- Hf2Nb2Rh in I4/mmm, dilute Li solute: r2SCAN Hf-site substitutional solution enthalpy of Li 1.66 eV, enthalpy of solution of Li substituting for Hf at the solubility limit 1.66 eV, misfit volume of substitutional lithium on the hafnium sublattice -3.7 Å^3